Crystal & Space group & System & Method & Result \\
\hline
Na$_2$CdSiS$_4$ & I$\bar{4}$2m & - & DFT-r2SCAN & lowest optical-branch frequency at the BZ center (negative for an imaginary mode) 62.58 cm-1 \\
Sn4PbHgSe6 & C2/m & - & MS-B86bl & heat of formation -0.3 eV per atom \\
MgZr$_3$Ir$_2$NiIn$_2$ & Amm2 & - & DFT-PBEsol & average DOS within approximately ±0.2 eV of the Fermi level 0.624 states/eV per atom \\
LaAlF$_6$ (lanthanum aluminum fluoride) & Fm$\bar{3}$m & uniaxial strain ∥ [110]: +2% & DFT-HSE06 & cell volume per atom 18 Å^3/atom \\
Mo-Ru-Ni compound Mo$_2$Ru$_3$Ni$_3$ & P$\bar{6}$m2 & - & DFT-PBEsol & average DOS within approximately ±0.2 eV of the Fermi level 0.794 states/eV per atom \\
Hf$_3$Ta$_4$TiSi$_4$ (hafnium tantalum titanium silicide) & Amm2 & under biaxial strain of +2% in the (001) plane & DFT (LDA) & average DOS within approximately ±0.4 eV of the Fermi level 0.572 states/eV per atom \\
W-Mo-Ru compound WMo$_2$Ru$_3$ & P$\bar{6}$m2 & - & DFT-PBEsol & average DOS within approximately ±0.2 eV of the Fermi level 0.878 states/eV per atom \\
Hg$_3$Zn$_3$SSe$_5$ & P3m1 & - & vdW-DF-cx & cell volume per atom 26 Å^3/atom \\